First-principles data

According to GGA-PBEsol, a 2D form of Bi2MnTe4 has a computed energy gap of 0.70 eV.
At the DFT-LDA level, SnCd4SeTe4 in P4mm, #99 shows a computed energy gap of 0.00 eV.
At the r2SCAN+rVV10 level, InB3N2P2 in Imm2, #44 shows a computed energy gap of 0.51 eV.
Measurements on ScN (Fm-3m) find a band gap of 0.9 eV. According to rev-vdW-DF2, ScN in P63/mmc, #194 has a computed energy gap of 0.00 eV.
At the HSE06 hybrid DFT level, ordered SnS1.5Se0.5 in P3m1, #156 shows a computed energy gap of 1.50 eV.
According to GW (G₀W₀@PBE), ordered Ge0.375Si0.625 in Pmm2, #25 (+1.5% biaxial strain in the (001) plane) (remark: doubtful: the step to a band edge, which was taken from another method's bands, may not hold here) has a computed energy gap of 0.73 eV.
According to HSE06 hybrid DFT, WBa3S6 in Fm-3m, #225 has a computed energy gap of 0.66 eV.
According to DFT-LDA, CoCrAs in P-62m, #189 (remark: not the ground state) has a computed energy gap of 0.00 eV.
At the GGA-PBEsol level, RuCr3CN3 in P3m1, #156 (on the lattice of Mo3RuCN3) shows a computed energy gap of 0.00 eV.
According to rev-vdW-DF2, ordered W0.5Mo0.5SeTe in P-6m2, #187 (+2% uniaxial strain along [11-20], other dimensions held) has a computed energy gap of 0.66 eV.
At the GGA-PBEsol level, ordered AgGaSe0.5Te1.5 in Fmm2, #42 (on the lattice of In2Ga2SeTe3) shows a computed energy gap of 0.00 eV.
At the HSE06@PBE level, ordered Ge0.75Si0.25O2 in P2/m, #10 shows a computed energy gap of 4.12 eV.